Computed values

Task: estimate the HLE17 result for the C_Pb defect in α-PbO2 (on 1 of 8 sublattice sites).
Answer: calculated max. energy gap near EF 0.277 eV and calculated gap between the highest occupied and lowest unoccupied levels 0.084 eV
In the lab, undoped PbO2 (β, P42/mnm) shows an optical gap of 1.7 eV.

Q: What does GGA-PBEsol give for the Ge_Ga defect (site 1 of 3) in Ga3Al4N7 (Cm) (on 1 of 6 sublattice sites)?
A: The substitution energy E_sub is 2.21 eV.

Q: What does PBEsol+DMFT give for the Bi_Co defect in β-Co2P2O7 (on 1 of 6 sublattice sites)?
A: The long-time d-shell moment in the paramagnet (maximum over sites) is 2.922 μ_B and the maximum instantaneous local moment of a d shell is 2.937 μ_B.

Task: estimate the PET-OMat-S (machine-learned potential) result for In6Ga4AsP5Sb4 (C2).
Answer: compression modulus 50 GPa